Calculated properties

KAg3CdC6N6 (P312), +1% biaxial strain in the (0001) plane by r2SCAN => calculated energy band gap 2.73 eV